DFT results

1. CdZn4SeTe4 (space group R3m, rhombohedral), -1.2% biaxial strain parallel to (10-10): Stillinger-Weber (force field) (remark: without LO-TO splitting) highest optical phonon frequency at Γ 303 cm-1